Computed values

PBEsol run on ordered LaAgSi0.5Sn0.5 [P3m1, trigonal] finished: stiffness matrix element C33 = 79.25 GPa, stiffness matrix element C44 = 49.76 GPa, Voigt-Reuss-Hill Poisson ratio ν_VRH = 0.277, polycrystalline longitudinal elastic wave velocity vl = 4.163 km s⁻¹, shear sound speed (polycrystalline) = 2.312 km s⁻¹, Debye temperature ΘD from the average sound velocity = 265.5 K
HSE06 run on TiMoN [P4/nmm] finished: stiffness matrix element C33 = 517.3 GPa, stiffness matrix element C44 = 125.0 GPa, Voigt-Reuss-Hill Poisson ratio ν_VRH = 0.269, polycrystalline longitudinal elastic wave velocity vl = 7.957 km s⁻¹, shear sound speed (polycrystalline) = 4.476 km s⁻¹, Debye temperature ΘD from the average sound velocity = 655.4 K
PBEsol run on InScAu2Si2 [P-6m2, hexagonal] finished: stiffness matrix element C33 = 145.6 GPa, stiffness matrix element C44 = 40.65 GPa, Voigt-Reuss-Hill Poisson ratio ν_VRH = 0.302, polycrystalline longitudinal elastic wave velocity vl = 4.300 km s⁻¹, shear sound speed (polycrystalline) = 2.292 km s⁻¹, Debye temperature ΘD from the average sound velocity = 291.3 K
PBEsol run on CaPt3P [P4mm, tetragonal] finished: stiffness matrix element C33 = 288.5 GPa, stiffness matrix element C44 = 61.83 GPa, Drude ħω_p (rms average over x, y and z) = 4.883 eV, Drude ħω_p (ab-plane component) = 4.178 eV, c-axis unscreened plasma energy = 6.050 eV, ρ0λ averaged over transport directions = 12.61 10⁻¹⁶ Ω m²